Computed values

## H/Si(001)-(2×1) (fully covered apart from the reacting sites), band of the Si-H stretch of SiH2 bonded to two Si (the lower in wavenumber of 2 such; one mode per cell) at the reacting site before the step Cl* + H* → HCl(g) (with one atom from each of two neighbouring top atoms that aren't dimerised (SiH-Cl and SiH-H); each site atom also has an outer H), 2.4 nm² surface cell
GGA-PBEsol results
average bond length for the stretching mode: 1.508 Å

## α-cristobalite SiO2(101) surface with 4.9 single silanol groups per nm², band of the O-H stretch of weakly hydrogen-bonded OH bonded to Si (one mode per cell) at the reacting site before the step O-H* + Hf(NEtMe)4 → O-Hf(NEtMe)3* + HNEtMe, 1.6 nm² surface cell
GGA-PBEsol results
average bond length for the stretching mode: 0.985 Å

## β-Si3N4(0001) (NH2: 6.0 nm⁻², NH: 6.0 nm⁻²), band of the antisymmetric C-H stretch of CH3 bonded to Si (4 modes per cell) at the reacting site after the step N-H* + SiMe3(NMe2) → N-SiMe2(NMe2)* + CH4, 1.5 nm² surface cell
r2SCAN+rVV10 results
remark: the product may have lower forms
average bond length for the stretching mode: 1.095 Å
Cartesian harmonic force constant k coupling the two atoms along their bond: 29.9 eV/Å²